Simulation summary

Within BEEF-vdW, the (110) surface of Co3Pt5 [P4/mmm] (9.5 Å film) is found to have an electronic density of states near the Fermi level (within about 0.2 eV) of 1.124 states/eV per atom, a degree of spin polarisation around EF of -58.10 % and a highest spin magnetic moment among all atomic sites of 2.038 μ_B. a hexagonal MgCu3Zn2(10-10) slab [P6_3/mmc] (7.2 Å thick layer) was studied in HSE06, where its electronic density of states near the Fermi level (within about 0.2 eV) equals 0.209 states/eV per atom. Within vdW-DF3-opt2, a (110) film of LaPt (~13 Å thick) is found to have an electronic density of states near the Fermi level (within about 0.2 eV) of 0.562 states/eV per atom. Within r2SCAN+D3(BJ)-ATM, an orthorhombic TiMoAl2(0 1 0) slab [Imm2] (8.4 Å thick layer) is found to have an electronic density of states near the Fermi level (within about 0.2 eV) of 0.668 states/eV per atom. Within GAM, an orthorhombic V3W3Cr2(0 1 0) slab [Immm] (10.7 Å thick layer) is found to have an electronic density of states near the Fermi level (within about 0.2 eV) of 0.838 states/eV per atom. a hexagonal Zr3O(11-20) slab [P6_322] (11.2 Å thick layer) was studied in r²SCAN, where its electronic density of states near the Fermi level (within about 0.2 eV) equals 0.780 states/eV per atom. Within HSE06, a monoclinic AgCuNiSn(0 1 0) slab [P2_1/m] (8.6 Å thick layer) is found to have an electronic density of states near the Fermi level (within about 0.2 eV) of 0.305 states/eV per atom. Within optB88-vdW, a cubic HfIrSn(1 1 0) slab [F-43m] (11.1 Å thick layer) is found to have an electronic density of states near the Fermi level (within about 0.2 eV) of 0.926 states/eV per atom.